At the HSE level, MoS4Se2Ta2 [P-6m2] (remark: doubtful: it includes the strain energy of another functional's geometry) shows a formation energy per atom of -1.0 eV atom⁻¹.
According to r2SCAN+rVV10, C10H8N2 [P21/c] has an average electron effective mass of 4.05 mₑ.
At the WC level, Fe4Mn5Rh [P4/mmm] shows a formation energy per atom of 0.1 eV atom⁻¹.
According to HSE06+D3(BJ), GaIn3S4 [Cm] (under biaxial strain of -2% in the (100) plane) has a theoretical lowest direct band-gap energy E_dir of 2.169 eV.
At the r²SCAN level, AuSnSr2 [Amm2] shows a formation energy per atom of -0.7 eV atom⁻¹.
At the MGGAC level, KPtH3 [P63/mmc] (remark: doubtful) shows an electronic density of states near the Fermi level (within about 0.2 eV) of 0.085 states/eV per atom.
According to LDA, CaNa3S4Y [P-43m] (fixed Na3CaYSe4 cell) has a theoretical lowest direct band-gap energy E_dir of 2.580 eV.
At the PET-MAD-S 1.6 (machine-learned potential) level, Cd4SSe2Te [I-4m2] shows a formation energy per atom of -0.6 eV atom⁻¹.
According to BEEF-vdW, Y4Hf3 [I4/mmm] has a formation energy per atom of 0.1 eV atom⁻¹.
According to HSE, Hf2S3Se3Sn [P3m1] has a theoretical lowest direct band-gap energy E_dir of 1.955 eV.
At the r2SCAN-L level, C15H10O2 [P-1] shows a directional harmonic mean hole mass ⟨1/mh*⟩⁻¹ of 2.466 mₑ.
According to LAK, cadmium silicon diphosphide [I-42d] has an average volume per atom of 22 Å³/atom.
According to GGA-PBEsol, B2FePd [Imma] (collinear AFM, moments changing sign from one (100) plane to the next) has an average volume per atom of 9 Å³/atom.
According to GAM, C10H12Cl2AgN4O2 [P-1] (remark: doubtful: a missing or small moment may come from starting with too little spin, or none) has a theoretical Eg of 0.0 eV.
According to GGA-PBEsol, Hg2MgS5Zn2 [C2221] has a formation energy per atom of -0.7 eV atom⁻¹.
At the OFR2 level, K2Mo2O8Pb [R-3m] (fixed Tl2PbMo2O8 cell) shows a theoretical Eg of 3.5 eV.
According to HSE06+D3(BJ), ReS8TiV2 [Pmm2] (Pmm2 ordered phase, 0% dissimilar pairs) (remark: doubtful: it includes the strain energy of another functional's geometry) has a relative energy taking the Pmm2 atomic ordering with 57% unlike-species pairs as zero of -0.093 meV atom⁻¹.
At the GGA-PBEsol level, InGa3Al2N6 [C222] (-3% biaxial strain in the (001) plane) shows an average volume per atom of 11 Å³/atom.
At the r²SCAN level, AlB5V4 [Amm2] shows an electronic density of states near the Fermi level (within about 0.2 eV) of 0.447 states/eV per atom.
At the HSE level, Rb2Cu2TiS4 [P42/mcm] (-0.5% biaxial strain in the (001) plane) shows a theoretical lowest direct band-gap energy E_dir of 3.033 eV.
At the GGA-PBEsol level, CaCo4Mg [F-43m] (-0.75% [001] uniaxial strain) shows a theoretical Eg of 0.0 eV.
According to r2SCANh, Br3ClGe4O4Zn2 [P1] (under 2 GPa) has a theoretical Eg of 3.2 eV.
At the r²SCAN level, MgHg3S4 [R3m] (+0.8% biaxial strain in the (0001) plane) shows an average volume per atom of 25 Å³/atom.
According to r²SCAN, Co7V3 [C2/m] has an average volume per atom of 11 Å³/atom.
According to HSE, Ir2P2Sr [I4/mmm] (+3% strain along [110], no Poisson relaxation) has an electronic density of states near the Fermi level (within about 0.2 eV) of 0.335 states/eV per atom, a total energy per atom referenced to zero strain of 16.21 meV atom⁻¹ and a uniaxial stress (+ tensile, − compressive) of 8.906 GPa.
According to MACE-MPA-0 (machine-learned potential), RuNi2Cu5 [C2/m] has an average volume per atom of 12 Å³/atom.
According to MACE-MPA-0 (machine-learned potential), AlAsCo2Ta2 [Fdd2] has an average volume per atom of 16 Å³/atom.
According to GGA-PBEsol, μ-Co7Nb6 (-2% [0001] uniaxial strain) has a total magnetic moment per atom of 0.1 μB per atom.
At the Stillinger-Weber (force field) level, HgCd3STe3 [R3m] shows an average volume per atom of 31 Å³/atom.
At the r2SCAN+D3(BJ) level, C5H4N2O3S2 [P-1] (remark: without LO-TO splitting) shows an ω_max(Γ) of 3560 1/cm.
At the HSE06+D3 level, butter of arsenic [R-3] (under 2 GPa) shows an average volume per atom of 27 Å³/atom.
According to GGA-PBEsol, InScSi2 [P-3m1] has an average volume per atom of 19 Å³/atom.